First-principles data

| compound | symmetry | system | functional | result |
|---|---|---|---|---|
| WPt3 | I4/mmm | at 5 GPa | PBEsol | minimum optical phonon frequency ω_min at the Γ point (imaginary modes negative) 116.2 1/cm |
| BeCd2Zn2Se5 | Imm2 | - | PBEsol | polycrystalline shear wave velocity 2.113 km/s; Θ_D (elastic) 246.8 K |